Simulation summary

formula  space group  system  theory  remark  result
Ge  -  substitutional beryllium dopant, at the measured lattice, charge -2, Td symmetry, local vibrational mode: the only one, 3-fold degenerate  RPBE  -  ω_harm (64-site cell, 1 k-point) 569 cm^-1
bare Rh(111)  -  band of the antisymmetric deformation of CH3 bonded to N (the higher in wavenumber of 2 such; 2 modes per cell) at the reacting site before the step NMe2* + H* → HNMe2 (earlier: HNMe2 dissociates at a bond to H), 1.0 nm² cell  PBEsol  such values missed their lab check in r2SCAN+rVV10  mean harmonic wavenumber weighted by IR intensity 1404 cm^-1
h-BN  -  carbon atom occupying a boron lattice site paired with a magnesium atom occupying a boron lattice site, at the measured lattice, charge 0, C1 symmetry, local vibrational mode: the only one, mainly a stretch of N-C  HSE06  may lie within the host's longitudinal optical band  harmonic frequency ω 1622 cm^-1
hydroxylated (101) face of α-cristobalite SiO₂ with 4.9 OH nm⁻² present as single silanols  -  band of the O-H stretch of hydrogen-bonded OH2 bonded to Mg (one mode per cell) at the reacting site before the step Mg-O-H* + Hf(NMe2)4 → Mg-O-Hf(NMe2)3* + HNMe2 (earlier: MgCp2 binds at O-H and loses Cp as CpH, then H2O replaces the grafted group's Cp with OH, releasing CpH), cell area 1.6 nm²  rev-vdW-DF2  such values missed their lab check in r2SCAN+rVV10; other bonds also changed, which the equation doesn't show  harmonic frequency ω 3121 cm^-1
bare Si(001)-2×1  -  band of the bend of SiH bonded to C and two Si (mixed with the C-Si stretch of SiH bonded to C and two Cl; skeletal bend at C bonded to four Si; the higher in wavenumber of 2 such; one mode per cell) at the reacting site after the step SiH2Cl2(g) → SiHCl2* + H* (at the two atoms of one dimer (bare Si and bare C)), cell area 2.4 nm²  r2SCAN+rVV10  the product may have lower forms  harmonic frequency ω 741 cm^-1
ZnO (zinc oxide)  -  copper atom occupying a zinc lattice site paired with a nitrogen atom occupying an oxygen lattice site, charge 0, Cs symmetry, local vibrational mode: the only one, mainly a stretch of Cu-N  HSE06 at r2SCAN's lattice  its lab check passed, but had no case like this; may lie within the host's longitudinal optical band  harmonic frequency ω 658 cm^-1
hexagonal La2O3  P-3m1  Si on La's site next to Y on La's site, charge +1, C1 but nearly Cs symmetry, local vibrational mode: the 3rd highest of 4, mainly a stretch of O-Si  r²SCAN  its lab check passed, but had no case like this  harmonic frequency ω 812 cm^-1; harmonic frequency with the defect's ²⁸Si replaced by ³⁰Si 808 cm^-1
clean Cu(100) surface  -  gain peak (mostly the symmetric C-H stretch of CH3 bonded to N) in the infrared difference spectrum (after less before, reacting groups only, field normal to the surface, 20 cm-1 line width) of the step SiMe3(NMe2) → SiMe3* + NMe2*, cell area 1.0 nm²  r2SCAN+rVV10  such values missed their lab check in r2SCAN+rVV10; the product may have lower forms  harmonic frequency ω 2885 cm^-1
NH₂/NH-terminated β-Si₃N₄(101̄0) (4.5 NH₂ nm⁻², 4.5 NH nm⁻²)  -  band of the wag of NH2 bonded to Hf and Si (mixed with the symmetric N-C stretch of CH3 bonded to N; one mode per cell) at the reacting site after the step N-H* + Hf(NMe2)4 → N-Hf(NMe2)3* + HNMe2, cell area 1.3 nm²  rev-vdW-DF2  such values missed their lab check in r2SCAN+rVV10; the product may have lower forms  harmonic frequency ω 962 cm^-1
Ir(111), with a quarter layer of O in fcc hollows (2×2)  -  band of the C-H stretch of CH bonded to two C and Ru (the higher in wavenumber of 2 such; 8 modes per cell) at the reacting site after the step RuCp2 → C10H9Ru* + H* (RuCp2 dissociates at a C-H bond of a ring), 1.0 nm² cell  r2SCAN+rVV10  such values missed their lab check in r2SCAN+rVV10; the product may have lower forms  mean harmonic wavenumber weighted by IR intensity 3228 cm^-1; fundamental frequency in the Morse oscillator model 3095 cm^-1; harmonic vibrational frequency upon H-to-D isotopic substitution 2397 cm^-1
tetragonal GeO₂  -  silicon atom occupying a germanium lattice site paired with an oxygen monovacancy, charge +2, C2v symmetry, local vibrational mode: the only one, mainly a stretch of O-Si  r²SCAN  its lab check passed, but had no case like this  harmonic frequency ω 955 cm^-1; harmonic frequency with the defect's ²⁸Si replaced by ³⁰Si 950 cm^-1; harmonic vibrational frequency with ¹⁸O substituted for ¹⁶O at an O site 1.66 Å from the defect Si atom 920 cm^-1
MgO (magnesium oxide)  -  nitrogen atom occupying an oxygen lattice site, charge +4, Cs symmetry, local vibrational mode: the highest of 4  PBEsol at r2SCAN's lattice  its lab check passed, but had no case like this  harmonic frequency ω 965 cm^-1
(1̄11) facet of monoclinic HfO₂ hydroxylated to 2.3 terminal and 2.3 bridging OH sites per nm²  -  band of the rock of CH3 bonded to Si (mixed with the antisymmetric Si-C stretch of CH3 bonded to Si; the lower in wavenumber of 2 such; 2 modes per cell) at the reacting site after the step O-H* + SiMe3(NMe2) → O-SiMe3* + HNMe2, cell area 1.3 nm²  rev-vdW-DF2  such values missed their lab check in r2SCAN+rVV10; the product may have lower forms  mean harmonic wavenumber weighted by IR intensity 733 cm^-1
a-InGaZnO₄ terminated by OH at an areal density of 6.9 nm⁻²  -  band of the C-C stretch of CH3 bonded to C (mixed with the rock of CH3 bonded to C; the 2nd highest in wavenumber of 3 such; one mode per cell) at the reacting site before the step O-H* + O-SiH2(NHtBu)* → (O)2SiH2* + tBuNH2 (earlier: SiH2(NHtBu)2 binds at O-H and loses NHtBu as tBuNH2), cell area 1.2 nm²  PBEsol  such values missed their lab check in r2SCAN+rVV10; one small patch, and a learned potential made the glass  harmonic frequency ω 888 cm^-1
clean Mo(110) surface  -  band of the antisymmetric deformation of CH3 bonded to three Mo (mixed with the umbrella of CH3 bonded to three Mo; the lower in wavenumber of 2 such; one mode per cell) at the reacting site after the step AlMe2(OiPr) → AlMe(OiPr)* + Me*, cell area 1.1 nm²  rev-vdW-DF2  such values missed their lab check in r2SCAN+rVV10; the product may have lower forms  harmonic frequency ω 1253 cm^-1
HfSiO4  I41/amd  La on Hf's site next to N on O's site, charge 0, Cs symmetry, local vibrational mode: the only one, mainly a stretch of Si-N, in a phonon gap  PBEsol at r2SCAN's lattice  its lab check passed, but had no case like this  harmonic frequency ω 847 cm^-1
clean Ru(0001) surface  -  band of the W-F stretch of F bonded to W (one mode per cell) at the reacting site after the step WF4* → WF3* + F* (earlier: WF6 dissociates at its bond to F, then the fragment gives F to the face), cell area 1.0 nm²  rev-vdW-DF2  such values missed their lab check in r2SCAN+rVV10; the product may have lower forms  harmonic frequency ω 622 cm^-1
2H-WSe₂  -  tungsten monovacancy paired with a hydrogen interstitial, 2H polytype, at the measured lattice, charge -2, Cs but nearly C2v symmetry, local vibrational mode: the 3rd highest of 3, a bend or wag of H across its bonds to W and W  RPBE  -  harmonic frequency ω 776 cm^-1
bare W(110)  -  band of the Mo-O stretch of O bonded to Mo and W (one mode per cell) at the reacting site after the step MoOCl4 → MoOCl3* + Cl*, 1.1 nm² cell  rev-vdW-DF2  such values missed their lab check in r2SCAN+rVV10; the product may have lower forms  harmonic frequency ω 451 cm^-1
hydroxyl-terminated α-Al₂O₃(0001) (15.3 μ-OH/nm²)  -  band of the symmetric C-H stretch of CH2 bonded to C and Si (one mode per cell) at the reacting site after the step O-H* + Si(nPr)Cl3 → O-Si(nPr)Cl2* + HCl, cell area 1.4 nm²  PBEsol  such values missed their lab check in r2SCAN+rVV10; the product may have lower forms  harmonic frequency ω 2949 cm^-1
wurtzite AlN  P63mc  interstitial N, charge -1, Cs symmetry, local vibrational mode: the only one, an asymmetric N-N-Al stretch  HSE06 at r2SCAN's lattice  -  harmonic frequency ω 1162 cm^-1